DFT results

Q: What does r2SCAN give for Pt6SiGe3 (C2/m) (remark: doubtful: it includes the strain energy of another functional's geometry)?
A: The energy of mixing from Pt3Ge2 and Pt3Si2 in the Cmcm structure is 8.548 meV/atom.